Calculated properties

Q: What does r2SCAN give for palladium incorporated on the copper sublattice (Pd(Cu)) in CuO3Sr2 in No. 71 (1 in 5)?
A: The DOS near E_F (about ±0.4 eV) is 0.105 states/eV per atom.

Task: estimate the HSE06 result for CoRh2S4 in Fd-3m.
Answer: DOS near E_F (about ±0.4 eV) 0.497 states/eV per atom

Task: estimate the vdW-DF-cx result for AgHfZr in No. 129.
Answer: DOS near E_F (about ±0.4 eV) 0.926 states/eV per atom

Q: What does vdW-DF2 give for the neutral copper vacancy (V(Cu)) (site 2 of 2) in Cu3Si in No. 59 (32-atom cell)?
A: The DOS near E_F (about ±0.4 eV) is 0.278 states/eV per atom.